First-principles data

Sr$_2$TiSnO$_6$ (P4/mmm)
functional: SCAN
remark: doubtful: it includes the strain energy of another functional's geometry
formation enthalpy: -3.02 eV/atom

Cu2Pt (Immm)
functional: SCAN
remark: doubtful: it includes the strain energy of another functional's geometry
formation enthalpy: -0.17 eV/atom

MgCu (P4mm)
functional: GGA-PBEsol
formation enthalpy: -0.04 eV/atom

RuMoN$_2$ (P$\bar{3}$m1)
functional: GGA-PBE
formation enthalpy: 0.12 eV/atom

Co5CuSn6 (P-3m1)
functional: DFT-LDA
formation enthalpy: -0.11 eV/atom

ordered Ge$_{0.5}$Si$_{0.5}$P (P3m1)
functional: PBE+D3(BJ)
formation enthalpy: -0.05 eV/atom

NiVN$_2$Br$_2$ (P$\bar{6}$m2)
functional: rev-vdW-DF2
formation enthalpy: -0.18 eV/atom

Al2O3 (R3m)
functional: PBE+D3
remark: doubtful: it includes the strain energy of another functional's geometry
formation enthalpy: -2.98 eV/atom
observed: Al2O3 (α, R-3c): formation enthalpy = -1675.7 kJ/mol

ZnSnO$_2$ (P4mm)
functional: r²SCAN+D3(BJ)
remark: doubtful: it includes the strain energy of another functional's geometry
formation enthalpy: -1.24 eV/atom

Sc3AlN4 (P2/c)
functional: MACE-MPA-0 (machine-learned potential)
formation enthalpy: -1.71 eV/atom

InGaTe$_3$ (Cc)
functional: GGA-PBE
formation enthalpy: -0.30 eV/atom

In$_5$P$_2$AsBi$_2$ (Cm)
functional: GGA-PBEsol
formation enthalpy: -0.05 eV/atom

GeTe (F$\bar{4}$3m)
functional: r2SCAN meta-GGA
formation enthalpy: 0.28 eV/atom
observed: GeTe (R3m): formation enthalpy = -33.5 kJ/mol

Fe$_2$SbTe (P$\bar{6}$m2)
functional: GGA-PBEsol
formation enthalpy: -0.04 eV/atom

alpha-CsPbCl$_3$
functional: AM05
remark: doubtful: it includes the strain energy of another functional's geometry
formation enthalpy: -1.49 eV/atom

MnMgC$_2$O$_6$ (R$\bar{3}$)
functional: GGA-PBE
formation enthalpy: -1.77 eV/atom

TmDyFe$_6$ (P6$_3$/mmc)
functional: GGA-PBE
formation enthalpy: 0.17 eV/atom

CaAg2V2O7 (I4/mmm)
functional: PBE+U
formation enthalpy: -1.94 eV/atom

Lu$_4$HfO$_4$Se$_4$ (C2/m)
functional: MACE-MPA-0 (machine-learned potential)
formation enthalpy: -2.78 eV/atom

Zn$_2$CdS$_3$ (Cmc2$_1$)
functional: rSCAN
remark: doubtful: it includes the strain energy of another functional's geometry
formation enthalpy: -0.94 eV/atom

LaNi$_2$PbSi (I4mm)
functional: GGA-PBEsol
formation enthalpy: -0.51 eV/atom

Hf$_2$Ti$_2$VN$_5$ (C2/m)
functional: LAK
remark: doubtful: it includes the strain energy of another functional's geometry
formation enthalpy: -1.68 eV/atom

HfPtSe2Te2, sheet
functional: GGA-PBEsol
formation enthalpy: -0.68 eV/atom

PtCu (C2)
functional: DFT-LDA
remark: doubtful: it includes the strain energy of another functional's geometry
formation enthalpy: -0.08 eV/atom